crystal; system; functional; remark; result
polar orthorhombic (Pca21) ZrO2 with Y on 6.25% of the cation sites and Ta on 6.25% of the cation sites; (001) film at -2% biaxial strain, one quasi-random Zr28Y2Ta2O64 cell, uniform polarization reversal with the polar and spacer layers swapping roles; HSE06 on r2SCAN+rVV10 geometries; not checked against measurements; polarisation switching barrier 36.7 meV per formula unit
wurtzite-type GaN substituted with beryllium on 6.25% of the cation sites and compensating nitrogen vacancies on 2.08% of the nitrogen sites; zero stress, one Ga45Be3N47 SQS supercell, coherent switching path through the planar layered-hexagonal structure; DFT (LDA); not checked against measurements; "polarisation switching barrier 442.5 meV per formula unit; energy offset of the reversed-polarization state from the starting state, without dopant migration 18.3 meV per formula unit; half the switched polarization along c 135.6 μC cm⁻²"
polar o-ZrO2 with 3.12% of the cations replaced by Be and 1.56% of the O sites left vacant as compensation; cell relaxed to zero stress, single Zr31BeO63 SQS, lowest-energy polarization inversion path found with no imposed uniformity, 32 f.u.; DFT-r2SCAN; not checked against measurements; polarisation switching barrier 20.1 meV per formula unit
polar o-Hf0.5Zr0.5O2 with 3.12% of the cations replaced by Mg and 1.56% of the O sites left vacant as compensation; (111) thin film, in-plane biaxial strain -3%, one Zr16Hf15MgO63 quasirandom supercell, homogeneous ferroelectric switching with the path passing through the tetragonal polymorph; r2SCAN+rVV10; "not checked against measurements; the tetragonal structure is no minimum here, so the path may pass by others"; "polarisation switching barrier 31.0 meV per formula unit; energy offset of the reversed-polarization state from the starting state, without dopant migration 15.1 meV per formula unit; half the switched polarization along c 53.0 μC cm⁻²; out-of-plane spontaneous polarization 32.0 μC cm⁻²"
wurtzite-structure AlN containing 12.5 at.% calcium and 12.5 at.% hafnium relative to total cations; zero stress, one Al36Ca6Hf6N48 SQS supercell, coherent switching path through the planar layered-hexagonal structure; DFT (LDA); not checked against measurements; "polarisation switching barrier 123.7 meV per formula unit; energy offset of the reversed-polarization state from the starting state, without dopant migration -10.3 meV per formula unit; half the switched polarization along c 116.3 μC cm⁻²"
polar Pca2₁ ZrO2 with cation-site La and anion-site F fractions of 3.12% and 1.56% respectively; σ = 0, Zr31LaO63F SQS (one configuration), homogeneous P reversal through Pbcm, O anions traversing the metal planes; DFT (LDA); not checked against measurements; "polarisation switching barrier 129.7 meV per formula unit; energy offset of the reversed-polarization state from the starting state, without dopant migration -0.1 meV per formula unit; half the switched polarization along c 65.6 μC cm⁻²"
La-substituted wurtzite GaN (16.7% cation-site substitution); (0001) thin film, in-plane biaxial strain -3%, one Ga40La8N48 quasirandom supercell, homogeneous ferroelectric switching along the path through the planar h-BN-like configuration; r2SCAN+rVV10; not checked against measurements; "polarisation switching barrier 467.5 meV per formula unit; energy offset of the reversed-polarization state from the starting state, without dopant migration 11.8 meV per formula unit; half the switched polarization along c 133.6 μC cm⁻²"
La-substituted wurtzite Al0.75Sc0.25N (12.5% cation-site substitution); cell relaxed to zero stress, single Al30Sc12La6N48 SQS, lowest-energy polarization inversion path found with no imposed uniformity, 48 f.u.; HSE06 on r2SCAN+rVV10 geometries; not checked against measurements; polarisation switching barrier 38.3 meV per formula unit